Crystal & Space group & System & Method & Remark & Result \\
\hline
fluorinated monoclinic HfO2(-111), with 18.3 F per nm² & - & reaction HfBr3* + F* + HBr(g) → HfBr4* + HF(g) at a top Hf atom (originally bonded to 6 F; already out on the surface, 6.3 Å from its lattice site), in a rebuilt form of the surface, 1.31 nm² cell & RPBE//r²SCAN+rVV10 & not checked against measurements; a state may be metastable; the surface has many rebuilt forms, and lower ones may exist; the surface is metastable, as it has a lower form & ligand-uptake reaction energy 0.67 eV \\
otherwise clean Si(001)-2×1, strained by −1.5% in its plane & - & reaction SiH2Cl* → SiH2* + Cl* (decomposition of an adsorbed fragment; the group's Cl moves to a surface Si atom that is three or more bonds from its site, and its Si atom bonds to a surface Si atom that is two bonds from its site) at the two atoms of one dimer (Si-SiH2Cl and Si-Cl), 2.29 nm² cell & r²SCAN+rVV10 & this method missed its lab check on barriers; a state with two lone dangling bonds may have a lower, spin-polarized form; the reference surface relaxed to a lower form & E$_a$ 0.48 eV; backward reaction barrier 1.04 eV \\
reaction IrCp(CO)2* → Ir(CO)2* + (Cp)* on Ir(211) precovered with 7.7 O per nm² & - & lateral cell area: 1.82 nm² & rev-vdW-DF2 & this method missed its lab check on clean surfaces' barriers; an adsorbed state may be short-lived; the barrier may be too high, as the path starts above the reactants' lowest state; no saddle was found on the path & E$_{max}$(proposed path) − E(adsorbed reactant) 0.32 eV \\
heterostructure of SiO$_2$ on 4H-SiC with (1$\bar{1}$00) substrate orientation & - & Si dangling bond (backed by three C) with added H (charge +1; spin moment 1 μB; 0.5 Å into the amorphous SiO2 from the interface; nearest its centre are H at 0.7 Å, Si at 0.7 Å and O at 2.0 Å) in a stack & PBEsol on HSE06 geometries & atoms' shifts narrowly missed their lab check; one small model of the interface; the defect has rebonded away from its first site & initial-state shift in the 2p binding energy of one silicon atom caused by the defect centered 0.7 Å away 1.71 eV; initial-state shift in the 1s binding energy of one oxygen atom caused by the defect centered 2.0 Å away 3.27 eV; initial-state C 1s BE shift due to the defect for the atom with the lower of 2 distinct values 2.2 Å from its center 0.74 eV; defect-induced C 1s BE shift without final-state effects (one atom 2.2 Å from the defect center, higher signed value of the 2 site types there) 0.87 eV; initial-state shift in the 1s binding energy of one oxygen atom caused by the defect centered 2.8 Å away 0.50 eV; defect-induced initial-state Si 2p binding-energy shift averaged over 2 atoms 2.9 Å from the defect center 0.58 eV \\
amorphous-phase InGaZnO$_4$ & - & O atom (bonded to 3 Ga; to 1 In and 2 Ga without the defect; 3.70 Å from the defect) at an O vacancy with one H 3.4 Å away (charge -1; as H on metal; the missing O was bonded to 3 In and 1 Ga; the metals nearest to the vacant site are Ga at 1.5 Å, Zn at 1.9 Å, Ga at 2.2 Å, Zn at 3.2 Å and Ga at 3.3 Å) & HSE06 on r²SCAN geometries & such values missed their lab check; a learned potential made the glass; metals trap two of the electrons, and in HSE06 such forms are almost never as stable as charge +1 & C_Q (e²qQ/h) of ¹⁷O 4.65 MHz \\
vitreous ZnSnO$_3$ & - & reaction Zn-O + H2 → Zn-H + H-O of one molecule with one Zn-O bond, at one 2.07 Å bond picked as typical, with the attacked Zn bonded to 4 O, and the leaving O to 3 Zn and 1 Sn at angles of 80°, 109° and 125° to the bond, with the molecule beside it, before it reacts & r²SCAN+rVV10 & a learned potential made the glass; other bonds change too & Zn···O separation of the attacked centre and the leaving atom 2.01 Å; Zn–H distance (attacked atom to the molecule's attacking atom) 2.72 Å; H–H separation between the attacking and transferring atoms of the molecule 0.79 Å; distance of the transferred hydrogen atom from the leaving oxygen atom 4.11 Å \\
amorphous In-Ga-Zn oxide (In:Ga:Zn = 5:1:6) & - & O atom (neighbours Zn at 1.98 Å (which has 5 O), Zn at 2.03 Å (4 O), In at 2.18 Å (6 O), In at 2.25 Å (6 O)), defect-free, quenched sample 7 & r2SCAN & not checked against measurements; a learned potential made the glass & O 1s binding energy shift in the initial-state approximation, relative to the O mean in the pristine film -0.02 eV \\
fluorinated monoclinic ZrO2(-111), with 18.0 F per nm² & - & etch step HCl(g) → Cl (on 1 Zr) + H (on 1 O), with the surface's Zr-F, Zr-F and Zr-F formed, and F-Zr, Zr-F and Zr-F parted (HCl splitting its H-Cl bond, starting over Zr and O), 1.33 nm² cell & r²SCAN+rVV10 & the saddle covers only a later part of the step; the surface is metastable, as it has a lower form; charges from the smooth valence density & net charge of the gas-derived atoms at the transition state from Bader analysis 0.02 e \\
iridium monosilicide (IrSi) & Pnma, #62 & I bound to the Ir vacancy, I with 6 Si and 4 Ir neighbors, incl. vacancy formation, μ_I from HI with H$_2$ released, μ_Ir from pure Ir & PBEsol on rescaled r²SCAN geometries & not checked against measurements & E$_{sol}$ (no ZPE) 5.15 eV; ΔE$_{sol}$ (with r2SCAN ZPE correction) 5.17 eV \\
the aqueous cleavage of the Si-N bond of Si(OSiH3)(NH2)2-NHSiH3 (a cluster model of silicon oxynitride) by HO2⁻ (keeping its O-O bond) & - & 3 further explicit waters, etchant at 1 mol/L, associative path & PBE0-D3(BJ)/SMD//B3LYP-D4 & this method missed its lab check; ωB97M-V's Si-N barriers are far below those from measured etch rates & activation free energy at 25 °C (largest rise from the reactants or any earlier minimum) 45.5 kJ/mol; log10 of the pseudo-first-order Eyring rate constant per bond in s⁻¹ at 25 °C and 1 mol/L etchant 4.8 \\
monoclinic HfO2 & P21/c & Nb on Hf's site next to S on O's site, charge -1, spin 1, on the O site with 3 Hf at a mean 2.08 Å, about C1 symmetry, nucleus: Hf with 7 O at 2.05 to 2.26 Å, 3.31 Å from the atom with the most spin & r²SCAN on HSE06 geometries & hardly checked against measurements for such a metal; the isotropic part lacks core polarization & A$_{iso}$(¹⁷⁷Hf) 4.28 MHz; dipolar ¹⁷⁷Hf hyperfine coupling constant T (A∥ = a$_{iso}$ + 2T) -0.12 MHz \\
Y in place of Hf paired with a vacancy of O at the 180° domain wall on (100) in polar orthorhombic (Pca21) HfO2 & - & with the tetragonal pattern reversed and the polar layers in register, charge +1, defect at (0, 0, 0) and (-0.25, -0.25, -0.25) of the non-polar parent's cell, 3-fold O site, one defect per 51 Å² of wall, wall moving with oxygen crossing the cation plane & LDA on r²SCAN+rVV10 geometries & not checked against measurements & clean-wall barrier for an equal wall area 0.124 eV \\
4H-carborundum & - & Si$_\text{C}$-N$_\text{i}$, ground-state structure at each charge state q & r2SCAN & the pair may not be bound; its two charges lie on unlike sites or axes; not checked against measurements & E(+1/-1) - E$_{VBM}$ 1.88 eV; linear pressure coefficient of ε(+1/-1) − E$_{VBM}$ 24 meV/GPa; shift per unit pressure of the (+1/-1) trap depth measured from the conduction band edge, E$_C$ − E$_T$ -22 meV/GPa \\
reaction Ru(EtCp)2* → Ru(cyclo[C(CH2CH3)CCHCHCH])(EtCp)* + H* on Ru(10-15) precovered with 1.2 (EtCp) per nm² & - & lateral cell area: 1.69 nm² & RPBE//rev-vdW-DF2 & an adsorbate's ring lies on the surface, and has nearly left its metal; an adsorbed state may be short-lived; the reactant is unbound in this method, so this means little & activation energy from the adsorbed reactant 0.87 eV \\
SiO$_2$/Si(110) interface with a nearby oxygen vacancy & - & 2.6 Å into the amorphous SiO2 from interface 1, total charge 0, reaction: Si-Si + a free H atom → Si• + H-Si, or a bridge of H & RPBE & one path at one site in one model; not checked against measurements & E$_{FS}$ − E$_{IS}$ -0.98 eV \\
oxidative addition IrCl(CO)$_3$(g) + SiH$_2$Cl$_2$(g) → IrH(SiHCl$_2$)Cl(CO)$_3$(g) & - & - & ωB97X-D3(BJ) & - & ΔS‡ (298 K, 1 bar, singlet path, vs. separated reactants) -173.3 J/(mol K); ZPE contribution to ΔH‡ relative to the separated reactants on the singlet surface 1.6 kJ/mol \\